Calculated properties

Within LAK, HfZrTiNi (space group I4/mmm) (remark: doubtful: it includes the strain energy of another functional's geometry) is found to have a formation energy of -0.1 eV/atom.
Within GGA-PBEsol, neutral iridium on the scandium site (14-fold site) in Sc3Ir2Zn (space group P4/mmm) (24-atom cell, from the pure elements) is found to have a formation energy of 1.6 eV.